Simulation summary

Ir(111) (clean surface), surface Ir atom (bonded to 9 Ir, and to O of the adsorbate; level with the adsorbate-free surface's top heavy atom; one of 4 alike) beside reacted RuO4 (split into O3Ru (on Ir) and O (on Ir)), 0.98 nm⁻² coverage by RPBE ΔSCF on r2SCAN+rVV10 geometries (remark: its lab check passed, but had no case like this; other products may be lower) → core-level Ir 4f7/2 binding energy (from the Fermi level, calibrated to one measured line) 60.69 eV, core-level Ir 4f7/2 binding-energy shift (relative to the substrate's own line) -0.12 eV